We ran LDA on wurtzite-type AlN with lithium substituted on 4.17% and silicon on 8.33% of the cation sites (stress-free, one quasi-random Al42Si4Li2N48 cell, single domain) (remark: not checked against measurements) and found that its stiffness coefficient C11 is 382 GPa, its stiffness coefficient C12 is 137 GPa, its stiffness coefficient C13 is 109 GPa, its stiffness coefficient C33 is 361 GPa and its stiffness coefficient C44 is 114 GPa.

We ran r²SCAN+rVV10 on wurtzite AlN with 83.3% Ga on the cation sublattice (stress-free, one quasi-random Ga40Al8N48 cell, single domain) (remark: not checked against measurements) and found that its stiffness coefficient C11 is 371 GPa, its stiffness coefficient C12 is 137 GPa, its stiffness coefficient C13 is 99 GPa, its stiffness coefficient C33 is 405 GPa and its stiffness coefficient C44 is 100 GPa.

We ran r²SCAN+rVV10 on wurtzite Al$_{0.67}$Sc$_{0.33}$N with 16.7% B on the cation sublattice ((0001) film at 0% biaxial strain, one quasi-random Al24Sc16B8N48 cell, single domain) (remark: not checked against measurements) and found that its stiffness coefficient C11 is 292 GPa, its stiffness coefficient C12 is 154 GPa, its stiffness coefficient C13 is 125 GPa, its stiffness coefficient C33 is 205 GPa and its stiffness coefficient C44 is 97 GPa.

We ran LDA on La,Nb-codoped polar orthorhombic ZrO$_2$ (Pca2₁) with 6.25% La and 6.25% Nb on the cation sites (stress-free, one quasi-random Zr28La2Nb2O64 cell, single domain, axis 1 the long one and 3 along the polarization as counted from fluorite) (remark: not checked against measurements) and found that its stiffness coefficient C11 is 370 GPa, its stiffness coefficient C22 is 381 GPa, its stiffness coefficient C33 is 350 GPa, its stiffness coefficient C23 is 134 GPa, its stiffness coefficient C13 is 123 GPa and its stiffness coefficient C12 is 158 GPa.

We ran PBEsol on polar orthorhombic (Pca21) Hf$_{0.5}$Zr$_{0.5}$O$_2$ with Y on 12.5% of the cation sites and compensating vacancies on 3.12% of the O sites ((001) film at -2% biaxial strain, one quasi-random Hf14Zr14Y4O62 cell, single domain, axis 1 the long one and 3 along the polarization as counted from fluorite) (remark: not checked against measurements) and found that its stiffness coefficient C11 is 374 GPa, its stiffness coefficient C22 is 384 GPa, its stiffness coefficient C33 is 407 GPa, its stiffness coefficient C23 is 151 GPa, its stiffness coefficient C13 is 135 GPa and its stiffness coefficient C12 is 188 GPa.

When polar orthorhombic (Pca21) HfO2 with Si on 6.25% of the cation sites ((111) film at 0% biaxial strain, one quasi-random Hf30Si2O64 cell, single domain, axis 1 the long one and 3 along the polarization as counted from fluorite) is calculated with LDA (remark: not checked against measurements), the stiffness coefficient C11 is 348 GPa, the stiffness coefficient C22 is 392 GPa, the stiffness coefficient C33 is 394 GPa, the stiffness coefficient C23 is 144 GPa, the stiffness coefficient C13 is 113 GPa and the stiffness coefficient C12 is 142 GPa.

When Ti-doped polar orthorhombic ZrO$_2$ (Pca2₁) with Ti on 18.8% of cation sites (stress-free, one quasi-random Zr26Ti6O64 cell, single domain, axis 1 the long one and 3 along the polarization as counted from fluorite) is calculated with PBEsol (remark: not checked against measurements), the stiffness coefficient C11 is 211 GPa, the stiffness coefficient C22 is 329 GPa, the stiffness coefficient C33 is 321 GPa, the stiffness coefficient C23 is 88 GPa, the stiffness coefficient C13 is 31 GPa and the stiffness coefficient C12 is 62 GPa.

We ran HSE06 on wurtzite GaN with 4.17% Lu on the cation sublattice (stress-free, one quasi-random Ga46Lu2N48 cell, single domain) (remark: not checked against measurements) and found that its stiffness coefficient C11 is 349 GPa, its stiffness coefficient C12 is 132 GPa, its stiffness coefficient C13 is 102 GPa, its stiffness coefficient C33 is 371 GPa and its stiffness coefficient C44 is 95 GPa.